Computed values

crystal, space group, system, method, remark, result
CGeSi12, R3m, -, PBEsol, -, electronic DOS in a window of about ±0.4 eV centered on the Fermi energy 0.074 states/eV per atom
cubic spinel zinc gallate, -, -, HSE12, -, calculated minimum direct band gap 5.075 eV
C20F14N4, P-1, under 3 GPa pressure, WC, doubtful, effective mass of electrons 4.89 m_0
FrHgLiSe2, I-4m2, -, HSE06, -, formation energy per atom -1.0 eV atom⁻¹
Pt4S10Sn, C2/m, under 3 GPa pressure, r2SCAN+D3(BJ), -, a-axis length 20.86 Å; unit-cell parameter b 3.562 Å; lattice constant c 7.920 Å; crystal density 7.421 g cm⁻³; ⟨d_NN⟩ 2.390 Å
Cs2H2Te, C2/c, +2% isotropic strain within the (010) plane, MS-PBEl, -, mean atomic volume 39 Å3/atom
AlGeLiO6Si, P2, "+1% (010) biaxial strain, out-of-plane dimension fixed", G0W0+BSE, -, binding energy E_b of the lowest-energy direct exciton 1.316 eV; optical gap (lowest bright exciton) 6.779 eV; refractive index at λ = 589 nm from the Bethe–Salpeter equation 1.542
Mg2Y3Sn, P-3m1, -, PBEsol, -, mean atomic volume 26 Å3/atom
Al4AsInSb4, I-4, -, PBEsol, -, calculated minimum direct band gap 1.100 eV
Al2Hg4Y3, C2/m, in the unit cell of Y3Zn4Al2, r2SCAN, -, electronic DOS in a window of about ±0.2 eV centered on the Fermi energy 0.452 states/eV per atom
Hf3PtSe8, P-3m1, -4.5% biaxial strain in the (0001) plane, r2SCAN+D3(BJ), -, lattice strain perpendicular to the (0001) planes 2.795 %
Cu2MoPt3, P4/mmm, +0.5% isotropic strain within the (001) plane, EAM (force field), -, "strain energy per atom 0.240 meV atom⁻¹; average in-plane normal stress (+ tensile, − compressive) 0.558 GPa"
dipotassium carbonate, P21/m, in the unit cell of Ag2CO3, TASK, doubtful, harmonic mean of the directional hole effective masses 2.899 m_0
Co2GeSiTi2, Pm, "ordered, space group Pm, 58% unlike pairs", r2SCAN+rVV10, doubtful: it includes the strain energy of another functional's geometry, formation energy per atom -0.7 eV atom⁻¹
GaIrNiPt, P4/nmm, -, r2SCAN, -, net spin moment 0.4 μB/atom
Ge2NiP3, Cm, -, r2SCAN, -, formation energy per atom -0.2 eV atom⁻¹
C2FeSc2, C2/m, -, r2SCAN, -, mean Fe-site bond distance (CN = 3) 1.882 Å
yttrium oxybromide, P4/nmm, -, vdW-DF-cx, doubtful: it relaxed to a cell whose proportions differ from the given one's by over 8%, calculated minimum direct band gap 4.289 eV
FeO6Sr2Ta, P4/mmm, +3% isotropic strain within the (001) plane, r2SCAN, -, net spin moment 0.5 μB/atom
C4H20Cl6Ir2O6, P-1, under 4 GPa pressure, HSE06+D3, -, calculated minimum direct band gap 3.855 eV
Li3NbSeTe3, R3m, -, MGGAC, -, harmonic mean of the directional hole effective masses 1.104 m_0
CaPb2SeTe2, Immm, -, GLLB-SC, -, effective mass of electrons 0.23 m_0
Mn3Ni5, Cmmm, -2% uniaxial strain along [010], PBEsol+DMFT, -, max. long-lived d moment (PM state) 3.401 μ_B; largest instantaneous d-shell moment m_inst 3.587 μ_B
osmium hexafluoride, R-3, -, r2SCAN, -, electronic DOS in a window of about ±0.2 eV centered on the Fermi energy 0.880 states/eV per atom; degree of spin polarisation around E_F 100 %; maximum atom-resolved spin moment 1.088 μ_B
Cu2HgS5Sc2, Cm, -, MACE-MPA-0 (machine-learned potential), -, lowest zone-centre optic mode frequency (negative when imaginary) 24.29 cm^-1
laitakarite (Bi4Se3), -, under uniaxial strain of -2.4% in the [0001] direction, r2SCAN+D3(BJ), -, calculated VBM–CBM gap 0.0 eV
ScZr2Rh4Zn, R-3m, -1.5% biaxial strain in the (11-20) plane, r2SCAN, -, lattice constant c 21.85 Å; crystal density 9.085 g cm⁻³; ⟨d_NN⟩ 2.689 Å; smallest first-neighbour distance of zinc 2.731 Å; distance from Zn to its farthest first-shell neighbor 3.139 Å; lattice strain perpendicular to the (11-20) planes 1.704 %
AuPd2Sn4, R-3m, under 2.5 GPa pressure, WC, -, electronic DOS in a window of about ±0.2 eV centered on the Fermi energy 0.337 states/eV per atom
BaCdIn, C2/m, -, PBEsol, -, electronic DOS in a window of about ±0.2 eV centered on the Fermi energy 0.734 states/eV per atom
C13H10N4Te5, C2, -1.5% biaxial strain in the (010) plane, RS-DDH, -, calculated minimum direct band gap 2.576 eV
Sc2Sb4O8BrCl, I4/mmm, -, r2SCAN, -, mean atomic volume 15 Å3/atom
Lu3ZrAs4, Cmmm, on the lattice of Y3ZrAs4, PBEsol, -, θ_D from the mean sound velocity 304.5 K